In4AsP3 [P-43m], interstitial Pd, an ordered alloy by r2SCAN+rVV10 with HSE06 band edges (remark: a lower state may be missing) → ZPL energy for electron capture by the +1 charge state 0.94 eV
Fe_4 cluster on 1L-MoSe2 by r2SCAN+rVV10 (remark: this method missed its lab check; reactions weren't searched for, so a lower one may exist) → energy of the surface-bond-breaking configuration relative to the lowest-energy intact configuration -2.77 eV
amorphous mixed oxide of indium, gallium and zinc in the atomic proportions 2:1:2, Zn atom (bonded to 4 O; 3.88 Å from the defect) at interstitial H (charge -1; as a hydroxyl; nearest metals Zn at 2.5 Å, In at 2.8 Å, In at 3.0 Å, In at 3.1 Å and Zn at 3.2 Å) by HSE06 on r2SCAN geometries (remark: such values missed their lab check; a learned potential made the glass; metals trap two of the electrons, and in HSE06 such forms are almost never as stable as charge +1) → QCC C_Q for Zn-67 -19.4 MHz
gas-phase dissociation Ti(CH2Ph)Cl3⁺ → TiCl3⁺ + CH2Ph by ωB97M-V//ωB97X-D3(BJ) (remark: not checked against measurements) → E_diss at 0 K 2.68 eV
hydroxylated α-Al2O3(0001), with 15.3 bridging OH per nm², reaction O-GaMe2* + H2O → O-GaMe(OH)* + CH4 (co-reactant's ligand exchange; following O-H* + GaMe3 → O-GaMe2* + CH4; the grafted Ga is bonded to one O and one OH of the surface), 1.37 nm² cell by RPBE//r2SCAN+rVV10 (remark: not checked against measurements) → E_rxn (non-interacting reactants to non-interacting products) -0.83 eV, reaction energy at the best site found, after byproduct desorption and relative to the separated reactants -1.11 eV, ΔE (separated reactants → adsorbed products, before desorption) -0.71 eV, ΔE for desorption of the volatile product -0.12 eV
4H-carborundum, Os substituting for Si (Os(Si)), 4H polytype, charge +1, spin 1/2, on the quasi-cubic site of Si, about Cs symmetry, nucleus: C with 3 Si at 1.90 to 1.91 Å and 1 Os at 1.98 Å, 1.98 Å from the atom with the most spin, mean of 3 alike by r2SCAN on HSE06 geometries → Voronoi atomic spin population ρ 0.036 electrons
pristine Ru(0001), band of the umbrella of CH3 bonded to three Ru (one mode per cell) at the reacting site before the step Me* → CH2* + H* (earlier: Me is adsorbed alone), cell area 1.0 nm² by GGA-PBEsol (remark: not checked against measurements) → out-of-plane IR intensity per cell 25 km/mol
GeO2 (amorphous), one H2O molecule, energetically preferred site in one glass model, centered 1.74 Å from the nearest atom of the unperturbed network, closest approach H–O at 1.75 Å by PBE0-D3(BJ) on r2SCAN+rVV10 geometries (remark: not checked against measurements; a learned potential made the glass) → solution energy (relative to the free gas, negative if bound) -0.52 eV
pristine W(110), band of the Mo-F stretch of F bonded to Mo and W (mixed with the W-F stretch of F bonded to Mo and W; 2 modes per cell) at the reacting site after the step MoF6 → MoF5* + F*, cell area 1.1 nm² by GGA-PBEsol (remark: such values missed their lab check in r2SCAN+rVV10; the product may have lower forms) → intensity-weighted band centre (harmonic) 473 cm-1
diamond (110) face with all other surface sites capped by H atoms, reaction H(g) + CH3* → CH2* + H2(g) (abstraction by a radical) at a surface C atom, H bonded to a neighbouring C, A = 1.07 nm² per cell by rev-vdW-DF2//r2SCAN+rVV10 (remark: r2SCAN+rVV10 missed its lab check on barriers) → E_a from the adsorbed state 0.09 eV, saddle-point energy relative to the separated reactants -0.12 eV, E_b,rev referenced to the adsorbed products 0.57 eV, energetic span δE, max(E_j − E_i) with state j after state i, desorption included 0.09 eV
SiHCl2 on Me-amd-precovered Ni/Si-terminated NiSi(111) (1.9 Me-amd/nm²), 1.54 nm² cell, Me-amd: N,N'-dimethylacetamidinate by optB88-vdW//rev-vdW-DF2 (remark: the same calculation in rev-vdW-DF2 missed its lab check on clean surfaces; the layer rearranges into a higher form than its reference, and a lower one may exist; the search may have missed a lower arrangement of the layer; the clean surface's cell may differ in width) → adsorption energy penalty vs. the clean surface (positive = weaker binding) -0.15 eV
initially bare MgO(100) after substitution of 5.7 O per nm², each by 2 Cl, 1.41 nm² surface cell by rev-vdW-DF2//r2SCAN+rVV10 (remark: a rebuilt layer, which a real surface needn't reach) → change in the vacuum level from the unmodified surface, with potentials aligned deep in the slab 2.06 eV
dissociation of adsorbed SiH3Cl into adsorbed SiH2Cl and H on Co/Si-terminated CoSi(100) with 8.5 preadsorbed Cl atoms per nm², surface cell area 1.17 nm² by rev-vdW-DF2 (remark: this method missed its lab check on clean surfaces' barriers; the surface itself rearranges; an adsorbed state may be short-lived) → intrinsic activation energy of the surface step, from the adsorbed reactant 0.86 eV
clean platinum (111) surface, ordered monolayer of the carboxylic acid C19H38O2 (R-COOH → RCOO* + ½ H2, R = octadecyl), packing density 3.75 molecules/nm², 1 per supercell by optB88-vdW on rev-vdW-DF2 geometries (remark: not checked against measurements) → reaction energy per molecule relative to the uncoated surface and gas-phase molecules (negative = favorable) -2.32 eV
amorphous Al2O3 film with Mo(110) top and bottom electrodes and 6.2 × 10¹⁴ cm⁻² of extra oxygen, Mo atom (bonded to 1 C at 2.18 Å, 1 O at 2.47 Å and 6 Mo at 2.54 to 3.19 Å; bonded to the added C; in the electrode's outer plane) at interstitial C (in the electrode's outer plane) in a stack by r2SCAN ΔSCF (remark: atoms' shifts narrowly missed their lab check; one small model of the interface; the stack has a lower, rebuilt form; includes a wider rearrangement of the stack) → Mo 3d binding energy shift with respect to the same atom without the defect -0.09 eV
splitting of adsorbed NH2 into adsorbed NH and one hydrogen adatom on the silicon-terminated (210) face of HfSi (axis lengths b < c < a) by rev-vdW-DF2 → N-H bond length in the transition state (breaking bond) 1.39 angstrom, magnitude of the TS imaginary frequency with the slab atoms held fixed 1289 cm-1, net Bader charge of the adsorbate at the transition state -1.20 e, ZPE difference between transition state and initial state -0.17 eV